Calculated properties

r2SCAN+rVV10//rev-vdW-DF2 gives the reaction Mo((CH3)3CN)2(N(CH3)2)2* → Mo((CH3)3CN)2(CH3NCH2)(N(CH3)2)* + H* on Mo(110) precovered with 4.6 H per nm² (1.75 nm² cell) (remark: the same calculation in rev-vdW-DF2 missed its lab check on clean surfaces' barriers) a forward activation barrier from the adsorbed reactant of 0.41 eV, an energy of the activated complex relative to the reactant in the gas phase of -4.82 eV and an ETS(covered) − ETS(clean), both relative to the gas phase of 0.01 eV.

RPBE-D3//r2SCAN+rVV10 gives acetic acid adsorbed on bare monoclinic HfO2(-111) (coverage 0.76 per nm², intact) (remark: at best metastable, as a reacted form is lower in r2SCAN+rVV10) an adsorption energy (negative if bound) of -0.91 eV.

a collision-limit estimate on PBE0-D3(BJ) gives the gas-phase reaction SnEt2 → SnEt + Et (remark: not checked against measurements) a log10 of an upper bound on the high-pressure rate constant in s⁻¹ at 200 °C of -2.9, a log10 of an upper bound on the high-pressure rate constant in s⁻¹ at 300 °C of 1.0 and a log10 of an upper bound on the high-pressure rate constant in s⁻¹ at 400 °C of 3.8.

DFT (LDA) gives lead-doped Hf₀.₅Zr₀.₅O₂ in the polar Pca2_1 phase, Pb on 3.12% of cation sites with compensating V_O on 1.56% of O sites (stress-free, one quasi-random Zr16Hf15PbO63 cell) a mean static relative permittivity at constant strain of 23.4, a static k value along the long a-axis at fixed strain of 20.8, a strain-clamped static dielectric constant εbb of 24.8 and an ε33^S (static, polar axis c) of 24.5.

RPBE//rev-vdW-DF2 predicts that H atom transfer from adsorbed Ti(CH₃)₂ to the Si-terminated C54-TiSi₂(111) surface, leaving Ti(CH₂)(CH₃)* (remark: this method puts whole depositions too far uphill) has a reaction energy E_rxn, non-interacting separate adsorbates of 0.24 eV.

LDA on rescaled PBEsol geometries gives a kink in the close-packed type-B ledge, whose riser is a triangular microfacet, on the (111) surface of iridium (Ir) [Fm3̄m] (unreconstructed, from the vicinal (9 11 5) surface with kinks 6.8 Å apart and terraces 7.8 Å wide) (remark: the same calculation in r2SCAN+rVV10 missed its lab check; not converged with the slab's thickness or the k-mesh) a kink formation energy Ek of 367 meV, an average thermal kink spacing estimated at 25 °C for non-interacting kinks of 220000 nm, an average thermal kink spacing estimated at 200 °C for non-interacting kinks of 1100 nm and an average thermal kink spacing estimated at 400 °C for non-interacting kinks of 76 nm.

transition-state theory on optB88-vdW//r2SCAN+rVV10 predicts that the reaction O-H* + Hf(NEtMe)4 → O-Hf(NEtMe)3* + HNEtMe (Hf(NEtMe)4 = tetrakis(ethylmethylamido)hafnium) at a full inhibitor layer of butylphosphonic acid (bound by BuPO3H2 + OH* → PC4H10O3* + H2O; 3.4 per nm²), less one molecule per cell, on amorphous SiO₂ with 4.1 OH/nm² (1.45 nm² cell, gas at 10 Pa) (remark: not checked against measurements; an unconfirmed saddle; one patch of a glass that a learned potential made; the slab has a lower form; with estimated vibrations) has a log10 of the rate constant from the adsorbed state in s⁻¹ at 250 °C of 4.7.

scalar-relativistic MP2 gives a pair of neutral Cs and Bi atoms in vacuum (lowest electronic state found, relative to the separate atoms) (remark: not checked against measurements; lacks spin-orbit coupling, which matters here) an interaction energy at a separation of 2 Å of 10.65 eV, an interaction energy at a separation of 2.2 Å of 5.093 eV, an interaction energy at a separation of 2.4 Å of 2.380 eV, an interaction energy at a separation of 2.6 Å of 1.116 eV, an interaction energy at a separation of 2.8 Å of 0.252 eV and an interaction energy at a separation of 3 Å of -0.313 eV.

HSE06 on r2SCAN geometries gives an O atom (bonded to 2 In, 1 Ga and 1 Zn; 2.99 Å from the defect) at an O vacancy (charge +2; the missing O was bonded to 2 In and 2 Ga; nearest metals Ga at 2.0 Å, Ga at 2.3 Å, In at 2.5 Å, In at 2.5 Å and Ga at 3.0 Å) in amorphous InGaZnO4 (cooled at 3 K/ps) (remark: such values missed their lab check; a learned potential made the glass) a ¹⁷O quadrupolar coupling constant C_Q of -1.33 MHz.

ωB97M-V/SMD//B3LYP-D4 predicts that hydrolytic cleavage of the silicon–oxygen bond of the SiO₂ model compound SiF₃-OSi(OH)₃ by H₃O⁺ in aqueous acid (3 further explicit waters, etchant at 1 mol/L, associative path) (remark: this method missed its lab check; probably too high, as the hydronium must stay beside the bond) has a G_rel of the reactant complex (RC) at 25 °C, with the infinitely separated reactants set to zero of 34.2 kJ/mol, a Gibbs energy of activation Δ‡G for TS1 measured from the isolated reactants (formation of the Si-O bond, 25 °C) of 53.2 kJ/mol, a free-energy difference at 25 °C (first intermediate, an adduct, minus separated reactants) of 43.6 kJ/mol, a ΔG(TS2, 2 H transfers) vs. separated reactants at 25 °C of 58.2 kJ/mol, a Gibbs energy ΔG of the 2nd intermediate (addition complex) relative to the infinitely separated reactants at 25 °C of 56.0 kJ/mol and a Gibbs free energy of TS3 (H transfer) relative to the separated reactants at 25 °C of 67.8 kJ/mol.

r2SCAN on r2SCAN+rVV10 geometries gives intact adsorbed ZrCl4 on bare Si(100) in the p(2×2) buckled-dimer reconstruction (coverage 0.85 per nm²) (remark: partly dissociated, with a bond stretched by over 18%; at best metastable, as a reacted form is lower) a change in the vacuum energy level from the adsorbate-free to the adsorbate-covered surface of 0.49 eV.

scalar-relativistic r2SCAN predicts that a pair of neutral Mg and Sc atoms in vacuum (lowest electronic state found, spin-unrestricted) has a ⟨S**2⟩ at r = 2.8 Å of 3.76.